Calculations on a P–H defect pair (P_{Si}–Hᵢ) in beta-silicon nitride (net spin 0 μB at charge 0 and 1 μB at charge -1) with DD-r²SCAN (remark: it has rearranged away from the named sites; one charge is never the lowest (negative U); such values missed their lab check) yield a Franck–Condon shift dFC in charge state 0, from the geometry of charge state -1 of 2.16 eV, a SHR in charge state 0, from the geometry of charge state -1 of 31, an effective harmonic phonon energy of the q = 0 potential energy curve in the 0/-1 configuration coordinate diagram of 66 meV, a Franck–Condon shift dFC in charge state -1, from the geometry of charge state 0 of 1.85 eV, a SHR in charge state -1, from the geometry of charge state 0 of 46 and an effective harmonic phonon energy of the q = -1 potential energy curve in the 0/-1 configuration coordinate diagram of 37 meV. With DD-r²SCAN, we obtain for a Sc substitutional (ScSi) in silicon-I (net spin 0 μB at charge +1 and 1 μB at charge 0, in a metastable form at charge 0) (remark: it has rearranged away from the named sites; such values missed their lab check) a Franck–Condon shift dFC in charge state +1, from the geometry of charge state 0 of 0.08 eV, a SHR in charge state +1, from the geometry of charge state 0 of 3.2, an effective harmonic phonon energy of the q = +1 potential energy curve in the +1/0 configuration coordinate diagram of 24 meV, a Franck–Condon shift dFC in charge state 0, from the geometry of charge state +1 of 0.07 eV, a SHR in charge state 0, from the geometry of charge state +1 of 3.1 and an effective harmonic phonon energy of the q = 0 potential energy curve in the +1/0 configuration coordinate diagram of 23 meV. With r²SCAN, we obtain for a vacancy on the Zn sublattice (VZn) in B4 zinc oxide (net spin 1 μB at charge -1 and 0 μB at charge -2) (remark: such values missed their lab check) a Franck–Condon shift dFC in charge state -1, from the geometry of charge state -2 of 0.25 eV, a SHR in charge state -1, from the geometry of charge state -2 of 4.7, an effective harmonic phonon energy of the q = -1 potential energy curve in the -1/-2 configuration coordinate diagram of 25 meV, a Franck–Condon shift dFC in charge state -2, from the geometry of charge state -1 of 0.27 eV, a SHR in charge state -2, from the geometry of charge state -1 of 5.0 and an effective harmonic phonon energy of the q = -2 potential energy curve in the -1/-2 configuration coordinate diagram of 29 meV. Calculations on the Rh interstitial (Rhᵢ) in wurtzite gallium nitride in P6₃mc (net spin 0 μB at charge +3 and 1 μB at charge +2) with HSE (remark: such values missed their lab check) yield a Franck–Condon shift dFC in charge state +3, from the geometry of charge state +2 of 0.82 eV, a SHR in charge state +3, from the geometry of charge state +2 of 20, an effective harmonic phonon energy of the q = +3 potential energy curve in the +3/+2 configuration coordinate diagram of 36 meV, a Franck–Condon shift dFC in charge state +2, from the geometry of charge state +3 of 0.83 eV, a SHR in charge state +2, from the geometry of charge state +3 of 21 and an effective harmonic phonon energy of the q = +2 potential energy curve in the +3/+2 configuration coordinate diagram of 35 meV.